At the r²SCAN level, W₂InAgO₈ (P2/c) ((001)-plane biaxial strain: -0.8%) shows an energy relative to the unstrained cell of 1.051 meV/atom and a mean in-plane stress, positive in tension of -1.436 GPa.
At the mBJ level, HfSiC2 (R3m) (+2.25% biaxial strain in the (0001) plane) shows a calculated smallest direct gap of 2.079 eV.